Calculated properties

When grain-boundary diffusion of N along the (10-11)[1-210] symmetric tilt boundary of hcp Ti is calculated with r2SCAN (remark: this method missed its lab check), the segregation energy from the energetically most favorable site in bulk titanium (negative if exothermic) is -0.06 eV.